Calculated properties

* clean silicon (001) surface with a 2×1 reconstruction, reaction GeH4(g) → GeH3* + H* (dissociative adsorption) at the two atoms of one dimer (bare Ge and bare Ge), cell cross-section 2.36 nm² parallel to the surface: transition-state theory on HSE06-D3(BJ)//r2SCAN+rVV10 (remark: r2SCAN+rVV10 missed its lab check on barriers) log10[k(800 °C)/s⁻¹], starting from the adsorbed state 9.3, log10[k(1000 °C)/s⁻¹], starting from the adsorbed state 9.8
* clean Si(001)-2×1 (4-dimer supercell), reaction PH3(g) → PH2* + H* (dissociative adsorption) at the two atoms of one dimer (bare Si and bare Si), cell cross-section 1.18 nm² parallel to the surface: transition-state theory on HSE06-D3(BJ)//r2SCAN+rVV10 (remark: r2SCAN+rVV10 missed its lab check on barriers) log10[k(400 °C)/s⁻¹], starting from the adsorbed state 7.2, log10[k(600 °C)/s⁻¹], starting from the adsorbed state 8.5, log10[k(800 °C)/s⁻¹], starting from the adsorbed state 9.2, log10[k(1000 °C)/s⁻¹], starting from the adsorbed state 9.8
* α-cristobalite SiO$_2$(101) with single silanols (one OH per surface Si) at 4.9 per nm², reaction O-MoCl4* + HCOOH → O-MoCl3(O2CH)* + HCl (co-reactant's ligand exchange; following O-H* + MoCl5 → O-MoCl4* + HCl; the grafted Mo is bonded to one O of the surface), cell cross-section 1.63 nm² parallel to the surface: transition-state theory on HSE06-D3(BJ)//r2SCAN+rVV10 with a ωB97M-V cluster correction (remark: r2SCAN+rVV10 missed its lab check on barriers; a lower path may exist) log10[k(300 °C)/s⁻¹], starting from the adsorbed state 6.3, log10[k(400 °C)/s⁻¹], starting from the adsorbed state 7.4